Simulation summary

Li6UZr2N6 (P-31m) | r²SCAN | magnetic moment per atom: 0.00 μB/atom
Ca2ThMoO4(PO4)2 (I41/amd) | r²SCAN | magnetic moment per atom: 0.00 μB/atom
MgIn4Te4 (R-3m) | GGA-PBEsol | magnetic moment per atom: 0.00 μB/atom
Co8Al12Ge3Si (R-3m) | r²SCAN | magnetic moment per atom: 0.00 μB/atom
LaIrPO (P4/nmm) | r²SCAN | magnetic moment per atom: 0.00 μB/atom
Ru2NbO6 (Pmmn) | r²SCAN (remark: the magnetic order is undecided) | magnetic moment per atom: 0.00 μB/atom
Co3AlB (Pm-3m) | r²SCAN (remark: the magnetic order is undecided) | magnetic moment per atom: 0.00 μB/atom
LiTi5O4 (P63/mmc) | r2SCAN+rVV10 | magnetic moment per atom: 0.00 μB/atom